[B3LYP-D4/C-PCM with 12 explicit outer waters] [YF(H2O)7]²⁺ in aqueous solution, CN 8 dodecahedron, mult. = 1: average first-shell Y–F distance = 2.216 Å, average yttrium–water bond length = 2.442 Å, number of H-bonds donated by the solute to the outer waters = 14, n_HB accepted from outer-shell waters = 7
[B3LYP-D4/C-PCM with 12 explicit outer waters] aqueous [YF4(H2O)3]⁻ ion, capped trigonal prismatic, singlet: average first-shell Y–F distance = 2.216 Å, average yttrium–water bond length = 2.448 Å, number of H-bonds donated by the solute to the outer waters = 6, n_HB accepted from outer-shell waters = 10